Formula, Symmetry, Case, Theory, Remark, Mean electron effective mass [m_e], expt.
indium sulfide (InS), Pnnm, -, PBEsol, doubtful: it relaxed to a cell whose proportions differ from the given one's by over 8%, 0.24, electron mass 0.4 m_e (orthorhombic)
SiTe, Cmc21, "uniaxially strained by +1.5% along [001], zero transverse strain", GLLB-SC, -, 0.25, -
GaCuC4N4, P-43m, -, LAK, -, 2.25, -
InSbS3, P3m1, in the unit cell of InSbSe3, HSE06+D3(BJ), -, 0.28, -